Formula  Symmetry  System  Method  Remark  Result
thermal ALD of RhSi on Si-terminated MnP-type RhSi(011) (axes b < a < c) from Rh(CH2CHCH2)(CO)2, then SiH3N(CH3)2  -  doses: 10 Pa for 2 s then 100 Pa for 10 s, with 5 s purges  a mean-field microkinetic model on rev-vdW-DF2 (worse than guessing on published processes)  this model missed its lab check; growth from the precursor alone may be false; the model has no sink for the precursor's carbon, so any that stays limits growth; no growth of RhSi, with solid C favoured; that may be false, as this functional puts deposition too far uphill  net Rh deposition per ALD cycle at 100 °C 0.00 atoms/nm²; net Si deposition per ALD cycle at 100 °C 0.00 atoms/nm²
bixbyite In2O3  Ia-3  Cr on In's site, charge 0, spin 3/2, on the In site with 6 O at a mean 2.18 Å, about S6 symmetry, nucleus: In with 6 O at 2.13 to 2.24 Å, 3.81 Å from the atom with the most spin, mean of 6 alike  DD-PBE0 on HSE06 geometries  the isotropic part lacks core polarization  isotropic part of the ¹¹⁵In hyperfine interaction 10.7 MHz; ¹¹⁵In dipolar hyperfine coupling T (A∥ = A_iso + 2T) 0.48 MHz
glassy InGaZnO4  -  Ga atom (bonded to 4 O; 3.01 Å from the defect) at an O vacancy holding two H (charge +2; as one H on metal and a hydroxyl; the missing O was bonded to 3 In and 1 Zn; nearest metals Zn at 1.7 Å, In at 2.2 Å, In at 2.3 Å, In at 2.5 Å and Zn at 3.0 Å)  r2SCAN  not checked against measurements; a learned potential made the glass; without the cell's charged background, about 0.2 eV higher per unit of positive charge; with the core hole its sign may differ  initial-state Ga 1s binding energy relative to the average for gallium in the defect-free film -0.15 eV; Ga 1s binding energy shift without final-state effects, relative to the same atom in the absence of the defect -0.04 eV
step in which adsorbed N2H4 and adsorbed F react to give adsorbed NH2NH and adsorbed HF on Mo(321)  -  -  optB88-vdW//rev-vdW-DF2  the same calculation in rev-vdW-DF2 missed its lab check  activation energy relative to the separately adsorbed reactants 1.35 eV
clean (0001) facet of Ru  -  reaction Ru(tmm)(CO)3 → C7H5O3Ru* + H* (by C-H scission; Ru(tmm)(CO)3 = tricarbonyl(trimethylenemethane)ruthenium) at a full inhibitor layer of butylphosphonic acid (bound by BuPO3H2 → PC4H10O3* + ½ H2; 5.7 per nm²), less one molecule per cell,, 1.57 nm² periodic slab model  r²SCAN+rVV10  the reference layer relaxed to a lower form  q_Bader of the reacting Ru atom at the transition state 0.14 e; q_Bader of the reacting C atom at the transition state -0.38 e; q_Bader of the reacting H atom at the transition state 0.01 e
Ga-substituted 4H-SiC (P63mc, 2.08% of Si atoms replaced, dopant density 1.0×10²¹ cm⁻³)  -  periodic neutral impurity centers of 3m symmetry, hexagonal site with a first shell of 4 C, pristine r2SCAN lattice vectors, non-SOC calculation  TASK on r²SCAN geometries  the same calculation in HSE06 missed its lab check; another form is close in energy, and other methods may prefer it  m*_h,opt 1.14 m₀; unscreened plasma energy ħω_p 1.11 eV
AlHF2/IrAl(110) with mixed Al/Ir termination  -  -  r²SCAN+rVV10//rev-vdW-DF2  the same calculation in rev-vdW-DF2 missed its lab check on binding energies; a bond is so stretched that an adsorbate may be little more than its pieces  harmonic ΔG_ads at 200 °C, 10 Pa -2.22 eV; harmonic ΔG_ads at 300 °C, 10 Pa -1.96 eV; harmonic ΔG_ads at 400 °C, 10 Pa -1.71 eV
2×1 reconstruction of the Si0.5Ge0.5 (100) surface terminated with one hydrogen per dimerized atom  -  reaction Si-H* + aniline → Si-NHPh* + H2, 1.22 nm² supercell, gas pressure 10 Pa  transition-state theory on HSE06-D3(BJ)//r²SCAN+rVV10  not checked against measurements; one random arrangement of the alloy  log10[k_des(product) (s⁻¹)] at 250 °C 12.7